Simulation summary

Calculations on AgHgSbSe$_{4}$ (I$\bar{4}$) with r2SCAN+rVV10 yield a theoretical density of 6.48 g cm⁻³ and a cohesive energy per atom of 2.65 eV atom⁻¹.

With r2SCAN+rVV10, we obtain for Rb$_{2}$MgSiS$_{4}$ (F222) a theoretical density of 2.60 g cm⁻³, a decomposition energy ΔE$_{d}$ (compound minus competing phases) of 34 meV/atom and a cohesive energy per atom of 3.96 eV atom⁻¹.

Calculations on La2CuInO6 (P21/c) with DFT (r2SCAN) yield a theoretical density of 7.10 g cm⁻³, a decomposition energy ΔE$_{d}$ (compound minus competing phases) of 60 meV/atom and a cohesive energy per atom of 5.59 eV atom⁻¹.

Calculations on CsCuCoF$_{7}$ (Pc) with r2SCAN+U yield a theoretical density of 4.45 g cm⁻³.

Calculations on LiMnF$_{4}$ (P2$_{1}$/c) with DFT (r2SCAN) yield a theoretical density of 3.52 g cm⁻³, a decomposition energy ΔE$_{d}$ (compound minus competing phases) of -15 meV/atom and a cohesive energy per atom of 4.37 eV atom⁻¹.

Calculations on Cs$_{5}$CuO$_{2}$Se (P4/mmm) with r2SCAN+rVV10 yield a theoretical density of 4.40 g cm⁻³, a decomposition energy ΔE$_{d}$ (compound minus competing phases) of 9 meV/atom and a cohesive energy per atom of 3.06 eV atom⁻¹.

Calculations on LaMgSb (I4/mmm) with DFT-PBE yield a theoretical density of 5.57 g cm⁻³, a decomposition energy ΔE$_{d}$ (compound minus competing phases) of 23 meV/atom, a cohesive energy per atom of 3.64 eV atom⁻¹ and a DOS at E$_{F}$ of 0.43 per eV per atom.

With DFT (r2SCAN), we obtain for RbPa$_{3}$O$_{8}$ (Amm2) (no spin) a theoretical density of 7.01 g cm⁻³ and a cohesive energy per atom of 7.11 eV atom⁻¹.

Calculations on CuPO$_{4}$ (C2/c) with vdW-DF3-opt2 yield a theoretical density of 3.55 g cm⁻³ and a decomposition energy ΔE$_{d}$ (compound minus competing phases) of 34 meV/atom.

Calculations on K$_{3}$TlO$_{3}$ (P2$_{1}$/c) with DFT (r2SCAN) yield a theoretical density of 4.44 g cm⁻³ and a cohesive energy per atom of 3.12 eV atom⁻¹.

Calculations on AsSeI (P21/c) with r2SCAN+rVV10 yield a theoretical density of 5.17 g cm⁻³, a decomposition energy ΔE$_{d}$ (compound minus competing phases) of -21 meV/atom and a cohesive energy per atom of 2.59 eV atom⁻¹.

With r2SCAN+rVV10, we obtain for NbSiCl8 (C2/m) a theoretical density of 2.58 g cm⁻³, a decomposition energy ΔE$_{d}$ (compound minus competing phases) of 11 meV/atom and a cohesive energy per atom of 3.76 eV atom⁻¹.

Calculations on Ti$_{2}$CuBe$_{3}$ (R$\bar{3}$m) with DFT-PBEsol yield a theoretical density of 4.55 g cm⁻³ and a DOS at E$_{F}$ of 0.52 per eV per atom.

Calculations on vaterite-type yttrium orthoborate (C2/c) with DFT (r2SCAN) yield a theoretical density of 4.50 g cm⁻³, a decomposition energy ΔE$_{d}$ (compound minus competing phases) of -83 meV/atom and a cohesive energy per atom of 7.14 eV atom⁻¹.

Calculations on Eu$_{2}$Rh$_{11}$H$_{6}$ (P4/mmm) with DFT (r2SCAN) yield a theoretical density of 10.12 g cm⁻³, a decomposition energy ΔE$_{d}$ (compound minus competing phases) of 119 meV/atom, a cohesive energy per atom of 4.33 eV atom⁻¹ and a DOS at E$_{F}$ of 1.02 per eV per atom.

Calculations on MgMnP$_{2}$O$_{6}$ (P312) with r2SCAN+U yield a theoretical density of 3.33 g cm⁻³ and a decomposition energy ΔE$_{d}$ (compound minus competing phases) of 87 meV/atom.

With DFT (r2SCAN), we obtain for VOsSi (Pnma) a theoretical density of 10.75 g cm⁻³, a decomposition energy ΔE$_{d}$ (compound minus competing phases) of 35 meV/atom, a cohesive energy per atom of 6.29 eV atom⁻¹ and a DOS at E$_{F}$ of 0.32 per eV per atom.

Calculations on LiScCo$_{4}$ (F$\bar{4}$3m) with DFT (r2SCAN) yield a theoretical density of 6.11 g cm⁻³, a decomposition energy ΔE$_{d}$ (compound minus competing phases) of 50 meV/atom, a cohesive energy per atom of 4.17 eV atom⁻¹ and a DOS at E$_{F}$ of 0.66 per eV per atom.

Calculations on SrSe·2H$_{2}$O (P4mm) with r2SCAN+rVV10 yield a theoretical density of 3.48 g cm⁻³, a decomposition energy ΔE$_{d}$ (compound minus competing phases) of 5 meV/atom and a cohesive energy per atom of 3.85 eV atom⁻¹.

In experiments on K2ZrF6 (C2/c), the density is 3.48 g/cm³ (298 K). With DFT (r2SCAN), we obtain for K2ZrF6 (C2/c) a theoretical density of 3.64 g cm⁻³, a decomposition energy ΔE$_{d}$ (compound minus competing phases) of -12 meV/atom and a cohesive energy per atom of 5.10 eV atom⁻¹.

With DFT (r2SCAN), we obtain for Ta$_{3}$WC$_{4}$ (I4/mmm) a theoretical density of 14.73 g cm⁻³, a decomposition energy ΔE$_{d}$ (compound minus competing phases) of 122 meV/atom, a cohesive energy per atom of 8.23 eV atom⁻¹ and a DOS at E$_{F}$ of 0.34 per eV per atom.

Calculations on RbTaB$_{2}$O$_{6}$ (Pmn2$_{1}$) with DFT (r2SCAN) yield a theoretical density of 4.56 g cm⁻³, a decomposition energy ΔE$_{d}$ (compound minus competing phases) of -25 meV/atom and a cohesive energy per atom of 6.59 eV atom⁻¹.

With DFT (r2SCAN), we obtain for K4Au2O (P-62m) a theoretical density of 4.38 g cm⁻³ and a cohesive energy per atom of 2.48 eV atom⁻¹.

With r2SCAN+U, we obtain for Cs$_{7}$Co$_{3}$O$_{10}$ (P1) a theoretical density of 4.38 g cm⁻³.

Calculations on UFeSi2 (P21/m) with DFT-PBE yield a theoretical density of 9.12 g cm⁻³, a decomposition energy ΔE$_{d}$ (compound minus competing phases) of 19 meV/atom, a cohesive energy per atom of 5.54 eV atom⁻¹ and a DOS at E$_{F}$ of 1.36 per eV per atom.

With r2SCAN+U, we obtain for K$_{2}$WTcO$_{6}$ (Fm$\bar{3}$m) a theoretical density of 6.26 g cm⁻³.

Calculations on LiYS$_{2}$ (R$\bar{3}$m) with r2SCAN+rVV10 yield a theoretical density of 3.30 g cm⁻³, a decomposition energy ΔE$_{d}$ (compound minus competing phases) of -51 meV/atom and a cohesive energy per atom of 5.17 eV atom⁻¹.

With r2SCAN+rVV10, we obtain for LiFe$_{2}$RuO$_{6}$ (R3) a theoretical density of 5.36 g cm⁻³, a decomposition energy ΔE$_{d}$ (compound minus competing phases) of 16 meV/atom and a cohesive energy per atom of 5.13 eV atom⁻¹.

In experiments on Bi2Se3 (R-3m), the density is 7500 kg/m³ and the cohesive energy is 2.62 eV per atom (heats of formation). Calculations on rhombohedral dibismuth triselenide with DFT-PBE yield a theoretical density of 6.77 g cm⁻³, a decomposition energy ΔE$_{d}$ (compound minus competing phases) of -75 meV/atom and a cohesive energy per atom of 2.98 eV atom⁻¹.

With DFT (r2SCAN), we obtain for ThIr (Pnma) a theoretical density of 14.97 g cm⁻³, a decomposition energy ΔE$_{d}$ (compound minus competing phases) of 27 meV/atom, a cohesive energy per atom of 7.60 eV atom⁻¹ and a DOS at E$_{F}$ of 0.58 per eV per atom.

With DFT (r2SCAN), we obtain for CsLaS2 (R-3m) a theoretical density of 4.24 g cm⁻³, a decomposition energy ΔE$_{d}$ (compound minus competing phases) of -143 meV/atom and a cohesive energy per atom of 4.81 eV atom⁻¹.

Calculations on Zr$_{5}$Sb$_{3}$ (P6$_{3}$/mcm) with r2SCAN+rVV10 yield a theoretical density of 7.63 g cm⁻³, a decomposition energy ΔE$_{d}$ (compound minus competing phases) of 20 meV/atom, a cohesive energy per atom of 5.58 eV atom⁻¹ and a DOS at E$_{F}$ of 0.70 per eV per atom.